| crystal | symmetry | case | functional | remark | initial-state part of the Mo 3d shift (relative to Mo on In's site at charge +3) [eV] |
|---|---|---|---|---|---|
| bixbyite In<sub>2</sub>O<sub>3</sub> | Ia-3, cubic | pair made of C at the O position and Mo at the In position (CO–MoIn), charge +3, on the In site with 6 O at 2.18 Å, atom: Mo with 1 C at 1.82 Å and 5 O at 2.02 to 2.13 Å, part of the defect | r²SCAN ΔSCF | such values missed their lab check, which had only other elements | -2.32 |